Computed values

compound; space group; system; functional; remark; result
amorphous gallium zinc oxide with an atomic Ga:Zn ratio of 2:1; -; "O atom (bonded to 2 Ga and 1 Zn; to 2 Ga and 2 Zn without the defect; 2.86 Å from the defect) at an O vacancy (charge +2; the missing O was bonded to 2 Ga and 1 Zn; nearest metals Ga at 2.0 Å, Ga at 2.3 Å, Zn at 2.5 Å, Ga at 3.1 Å and Ga at 3.4 Å)"; LAK on r²SCAN geometries; "such values missed their lab check; a learned potential made the glass; includes a lasting rearrangement of the glass"; quadrupole coupling C_Q of ¹⁷O 4.51 MHz
oxo-transfer reaction RuH2(PF3)3 + N2O → RuH2(O)(PF3)3 + N2 in the gas phase; -; -; ωB97X-D3(BJ); "a species has a lower, rearranged form; a species is a high-lying triplet, not what would really form"; "Ru-O distance (new bond in the first product) 1.85 Å; Ru-O Mayer bond order (new bond in the first product) 1.34; Hirshfeld charge on the Ru in the first product 0.11 e"
RhSi (rhodium silicide); Pnma; substitutional Ru impurity at the Rh site; RPBE on r²SCAN geometries; not checked against measurements; solution energy (against bulk Ru and bulk Rh) 0.49 eV
TiAlN2; I41/amd; interstitial Cl, Cl takes a site of N and pushes that atom out, under 1 bar each of HCl and H2, if no compound forms; r2SCAN; "not checked against measurements; the small cell strains the interstitial, raising its energy"; "log10 of the solubility in Cl atoms per host atom (100 °C) -120.2; log10 of the solubility in Cl atoms per host atom (400 °C) -68.9; log10 of the solubility in Cl atoms per host atom (800 °C) -45.0"
dicobalt hexacarbonyl tert-butylacetylene adsorbed on Si(100)-(2×1), with one NH2 and one H on each dimer, and every NH2 on the same side of the row; -; coverage 0.42 per nm², intact; RPBE-D3//r²SCAN+rVV10; not checked against measurements; adsorption energy (negative if bound) -0.69 eV
Hf0.5Zr0.5O2 (orthorhombic, (100) orientation) on SiO2 (amorphous); -; "Si atom (bonded to 4 O at 1.58 to 1.70 Å; 1.0 Å from the defect's centre; 1.0 Å into the amorphous SiO2 from the interface) at an O vacancy with added 2 H (charge +2; 0.7 Å into the amorphous SiO2 from the interface) in a stack"; HSE06 ΔSCF; "atoms' shifts narrowly missed their lab check; one small model of the interface; the alloy is an ordered stand-in; includes a wider rearrangement of the stack; the frozen core made Si's shifts 12% too large in test molecules"; core-level Si 2p binding-energy shift (relative to the same atom without the defect) 0.72 eV
alpha-gallium nitride; -; substitutional Al impurity at the Ga site adjacent to a vacancy on the Ga sublattice, net spin 2 μB at charge +1 and 3 μB at charge 0, in a metastable form at charge +1; HISS; "may be a broken-symmetry spin state; the spin is unsure; such values missed their lab check"; "relaxation energy (charge +1, from the geometry of charge 0) 0.73 eV; Huang Rhys factor (charge +1, from the geometry of charge 0) 16; effective phonon energy (charge +1, along the +1/0 configuration coordinate) 40 meV; relaxation energy (charge 0, from the geometry of charge +1) 0.59 eV; Huang Rhys factor (charge 0, from the geometry of charge +1) 13; effective phonon energy (charge 0, along the +1/0 configuration coordinate) 40 meV"
In on P's site near the interface of pseudomorphic In0.5Ga0.5As on InP(001); -; 5.2 Å into the InP from interface 1, at a site bonded to 4 In; HSE06; "one site in one model; this method missed its lab check"; isotropic In-115 hyperfine coupling of the atom with the most spin (charge state -1) -94.6 MHz
amorphous gallium zinc oxide with an atomic Ga:Zn ratio of 1:2; -; "O atom (neighbours Zn at 1.93 Å (which has 4 O), Zn at 1.94 Å (4 O), Zn at 1.96 Å (4 O), Zn at 2.05 Å (5 O); 2.56 Å from the defect) at an O vacancy (charge 0; the missing O was bonded to 1 Ga and 3 Zn; nearest metals Ga at 1.4 Å, Zn at 1.6 Å, Zn at 2.2 Å, Zn at 2.3 Å and Zn at 3.2 Å)"; LAK with a full core hole on r²SCAN geometries; "such values missed their lab check; a learned potential made the glass"; "shift of the onset of the O K-edge absorption (relative to the same atom without the defect) -0.13 eV; shift of the centroid of the O K-edge absorption (relative to the same atom without the defect) -0.14 eV"
diamond-cubic Ge; Fd-3m; Hg on Ge's site, at the measured lattice, charge -1, spin 1/2, about Cs symmetry, nucleus: Ge with 3 Ge at 2.42 to 2.43 Å and 1 Hg at 2.50 Å, 4.13 Å from the atom with the most spin; DD-PBE0 on HSE06 geometries; "probably depends on the cell's size; sensitive to the k-mesh; rough, as it's sensitive to the k-mesh; the isotropic part lacks core polarization"; "isotropic ⁷³Ge hyperfine coupling a 3.46 MHz; axial ⁷³Ge hyperfine coupling b (A∥ = a + 2b) -0.31 MHz"
hydroxylated anatase TiO2(001), with 4.7 terminal OH per nm²; -; "surface O atom (bonded to H, and to C of the adsorbate; accepting an H bond from O, donating an H bond to O; 1.4 Å above the adsorbate-free surface's top heavy atom) beside reacted acetone (turned into C3H7O2 (with OH from the slab, on Ti)), coverage 0.78 per nm²"; r²SCAN on r²SCAN+rVV10 geometries; "the real surface's full reconstruction is left out; other products may be lower"; "Bader charge of O (ground state) -1.23 e; Bader charge of O (with the core hole, counting its charge) -0.77 e"
F lattice diffusion in face-centred cubic Cu; -; -; RPBE; the same calculation in r2SCAN missed its lab check; activation energy including any defect formation 1.04 eV
gaseous S(NHMe)(NEtMe); -; name: (ethylmethylamido)(methylamido)sulfur; ωB97M-V without VV10//ωB97X-D3(BJ); -; dipole moment 2.49 D
RuF5 + (CH3)2NNH2 → Ru(CH3N(CH3)NH)F4 + HF (protonolysis, gas phase); -; -; ωB97M-V//ωB97X-D3(BJ); -; "Eckart tunneling factor at the highest transition state (100 °C, quartet path) 1; Eckart tunneling factor at the highest transition state (200 °C, quartet path) 1; Eckart tunneling factor at the highest transition state (300 °C, quartet path) 1; Eckart tunneling factor at the highest transition state (400 °C, quartet path) 1"
amorphous HfO2 bearing 6.7 fluorine atoms per square nanometer; -; Mo atom (bonded to 6 C) of intact adsorbed Mo(CO)6, coverage 0.84 per nm²; PBEsol ΔSCF on r²SCAN+rVV10 geometries; "its lab check passed, but had no case like this; one small patch, and a learned potential made the glass; the surface is metastable, as it has a lower form; its calibration, in a metal, may not carry over; less sure for a transition metal in a compound"; core-level Mo 3d5/2 binding energy (from the vacuum level of the adsorbate-free surface, calibrated to one measured line) 234.69 eV
interstitial-type O defect near the boundary of non-crystalline HfO2 on non-crystalline Al2O3; -; 1.5 Å into the amorphous Al2O3 from interface 1, bonded to 2 O at charge +2, bonded to 2 Al + 1 Hf at charge -2; HSE06; "one site in one model; a metastable level; not converged with the cell's size; this method missed its lab check"; "transition level above valence band of amorphous Al2O3 (-1/-2) 1.35 eV; transition level below conduction band of amorphous Al2O3 (-1/-2) 4.09 eV"